RbBaSrTlI6 in R3 | RS-DDH | calculated band gap Eg: 5.82 eV
TiNb2AlC2 in #194 | r2SCAN meta-GGA | ρ(300 K): 20.9 μΩ cm